Calculated properties

crystal	case	functional	remark	defect segregation energy with respect to bulk IrAl (negative = bound) [eV]
diffusion of the pair of substitutional Ge and a vacancy on Al sites along the Σ3 (112)[1-10] symmetric tilt grain boundary in CsCl-type IrAl	-	DFT-r2SCAN	not checked against measurements	-0.33
diffusion of the interstitial O along the coincidence interface of IrAl(110) with O-terminated α-quartz SiO2(0001)	10:6 coincidence cell, rotation angle 0°, SiO2 strained by 1.4% and -0.6%	DFT-PBEsol	the same calculation in r2SCAN missed its lab check; an idealized interface; metastable, as the host can rebuild around the defect	-3.55